1. Sr$_3$Ag$_3$Zn$_8$ intermetallic in Immm, #71: r2SCAN formation energy -0.21 eV/atom
2. scandium nickel silicide (Sc$_2$Ni$_3$Si$_5$) in Cmc2$_1$, #36: r2SCAN average Bader volume per Sc atom 10.1 Å3, average Bader volume per Ni atom 14.1 Å3, average Bader volume per Si atom 14.8 Å3